Calculated properties

According to the study of doping limits (r2SCAN+rVV10, against HSE06's band edges), orthorhombic SnSbSe₂Cl in Pnma has an EF − EV at the p-type doping limit of 0.50 eV and a CBM energy minus n-type Fermi-level pinning energy of 0.584 eV. At the the study of doping limits (r2SCAN, against HSE06's band edges) level, orthorhombic CuHgInTe₃ in C222₁ shows an EF − EV at the p-type doping limit of 0.02 eV and a CBM energy minus n-type Fermi-level pinning energy of 0.006 eV.